Calculated properties

Na4Rb3CsSe2Te2 (I4mm) / GGA-PBEsol / polycrystalline P-wave velocity 2.943 km s⁻¹ / aggregate shear-wave velocity VS 1.633 km s⁻¹ / ΘD (elastic) 167.2 K
Al3CuSc2 (R-3m) / MACE-MPA-0 (machine-learned potential) / wavenumber of the lowest-lying optical phonon at the Brillouin zone centre (negative if imaginary) 111.5 1/cm
LiSc2TaO6 (R3), +0.75% biaxial strain in the (0001) plane / G0W0+BSE / lowest direct exciton binding energy 1.139 eV / energy of the lowest optically active exciton 5.250 eV / n_BSE(589 nm) 2.113
Al3In5N8 (Cm) / PET-OMAD-S (machine-learned potential) / volume 13.4 Å³ per atom
CuNa4KO2Se (P4/mmm), uniaxially strained by +3% along [001], zero transverse strain / N12 (remark: without LO-TO splitting) / highest Γ-point phonon frequency 619 1/cm
LaFrS2 (P63/mmc) / LAK / calculated direct gap Eg,dir 3.172 eV
Ca2Cu2NAs (P-6m2) / r²SCAN / wavenumber of the lowest-lying optical phonon at the Brillouin zone centre (negative if imaginary) -174.7 1/cm
PtTe2 (Pnnm) / r²SCAN / wavenumber of the lowest-lying optical phonon at the Brillouin zone centre (negative if imaginary) 34.91 1/cm
PbCaC4N4S4 (C2) / r2SCAN+SOC / calculated VBM–CBM gap 2.69 eV
PbPt2Sc (Fm-3m) / r²SCAN / ρ_calc 14.23 g/cm³ / mean nearest-neighbour distance 2.898 Å / a 6.692 Å / mean Pt-site bond distance (CN = 8) 2.898 Å
SnW3Se4Te4 (Pmm2) / HSE06 / calculated VBM–CBM gap 0.00 eV
YZrZn6 (P-6m2) / HISS+SOC / calculated VBM–CBM gap 0.00 eV